Q: What does r2SCAN meta-GGA give for Sc4Ti2Zn7 (R3m) (remark: doubtful)?
A: The energy relative to the composition-weighted average of Sc6Zn7 and Ti6Zn7 in their R-3m forms is 34.89 meV atom⁻¹.